Computed values

| compound | space group | functional | remark | B/G | longitudinal wave velocity [km s⁻¹] | sound velocity vT (shear mode) [km s⁻¹] | Debye velocity [km s⁻¹] | Debye temperature θD [K] | minimum lattice thermal conductivity κ_min [W m-1 K-1] |
|---|---|---|---|---|---|---|---|---|---|
| Sc2AuGe2 | P4/mbm, no. 127 | r2SCAN | metallic, and in good metals electrons carry most of the heat | 1.95 | 4.81 | 2.66 | 2.96 | 333 | 0.81 |
| La2MgIn2 | C2/m | r2SCAN | metallic, and in good metals electrons carry most of the heat | 1.77 | 3.82 | 2.17 | 2.41 | 230 | 0.47 |
| CsTaB2O6 | Pmn2_1, no. 31 | r2SCAN | - | 3.01 | 5.15 | 2.47 | 2.78 | 339 | 0.94 |
| Mg2NiCu5 | P4/mmm, no. 123 | r2SCAN | metallic, and in good metals electrons carry most of the heat | 2.67 | 5.05 | 2.53 | 2.83 | 362 | 1.0 |
| C4H7BrINS2 | Cc, no. 9 | r²SCAN+rVV10 | - | 2.40 | 2.83 | 1.47 | 1.64 | 204 | 0.56 |
| GdPdZn | P-62m, no. 189 | r2SCAN | metallic, and in good metals electrons carry most of the heat | 3.20 | 3.79 | 1.78 | 2.00 | 220 | 0.56 |
| Rb6InP3S14 | C2/c, no. 15 | r²SCAN+rVV10 | - | 1.90 | 3.30 | 1.84 | 2.04 | 201 | 0.42 |
| La7RuPt4 | Cm, no. 8 | r2SCAN | metallic, and in good metals electrons carry most of the heat | 3.63 | 2.99 | 1.34 | 1.52 | 147 | 0.33 |
| Sc3Ti | Imm2 | r2SCAN | metallic, and in good metals electrons carry most of the heat | 1.79 | 5.77 | 3.27 | 3.63 | 380 | 0.85 |
| K6NbAs3O | P2_13, no. 198 | r²SCAN+rVV10 | - | 1.84 | 3.68 | 2.07 | 2.30 | 220 | 0.45 |
| NaW2O5(AsO4) | P2_12_12_1, no. 19 | r2SCAN | - | 1.37 | 4.13 | 2.51 | 2.77 | 346 | 0.89 |
| TbTiSi | P4/nmm, no. 129 | r2SCAN | metallic, and in good metals electrons carry most of the heat | 1.57 | 5.23 | 3.07 | 3.41 | 369 | 0.84 |